{"compound": "tetragonal Hg2Zn5S7", "space_group": "I-4m2, tetragonal", "system": "biaxially strained by -3% in the (001) plane", "method": "DD-PBE0", "computed VBM–CBM gap [eV]": 1.70}